Calculated properties

With EAM (force field), we obtain for Co4PdNi [Amm2] (remark: without LO-TO splitting) a highest Γ-point phonon frequency of 296 cm^-1.

With DFT (r2SCAN), we obtain for a (110) film of Zr3AlN (about 10 Å thick, with In for the outermost Al) a work function Φ of 3.4 eV.

Calculations on a copper substitutional on rhodium in cubic MgScRhZn [F-43m] (1 out of 8) with hybrid DFT (HSE06) yield a substitutional energy of 1.1 eV.

With DFT-PBEsol, we obtain for the (110) surface of Cu2In2Sb [C2/m] (10.5 Å film) a work function Φ of 4.4 eV.

With DFT (LDA), we obtain for the (100) surface plane of tetragonal CoAu2Zn5 [I4/mmm] (thickness t = 7.9 Å) a density of states within about 0.2 eV of the Fermi energy of 0.370 states/eV per atom.

With hybrid DFT (HSE06), we obtain for the (010) surface plane of monoclinic Cs2BaSn2S4 [C2/m] (thickness t = 6.2 Å) an E_surf of 0.3 J m-2.

With hybrid DFT (HSE06), we obtain for the (10-10) surface of KCoCl3 [P63/mmc] (11.8 Å film) a maximum local spin moment of 2.711 μ_B.

Calculations on the (10-10) surface of Cu2FeAlO4 [P-3m1] (9.8 Å film) with DFT-PBEsol (remark: doubtful: the run may have ended in a false, metastable or unconverged electronic or spin state) yield a work function Φ of 4.6 eV.

Calculations on a selenium substitutional on sulfur (site 3 of 5) in trigonal Sn4PtS10 [P-3m1] (1 out of 30) with r²SCAN+rVV10 yield a substitutional energy of 0.3 eV.

Calculations on monoclinic Mg2Pd2Ga3 [C2/m] with DFT-PBEsol (remark: without LO-TO splitting) yield a highest Γ-point phonon frequency of 270 cm^-1.

Calculations on a neutral titanium vacancy defect (next to 1 Co, 5 Pt, 5 Si and 4 Ti) in monoclinic Ti4CoPt3Si4 [Pm] (24-atom host supercell) with DFT-PBEsol yield a density of states within about 0.4 eV of the Fermi energy of 0.681 states/eV per atom.

With DFT-PBEsol, we obtain for a phosphorus substitutional on nitrogen in hexagonal tripotassium nitride (K3N) [P63/mcm] (25% P-doped) a density of states within about 0.4 eV of the Fermi energy of 0.763 states/eV per atom.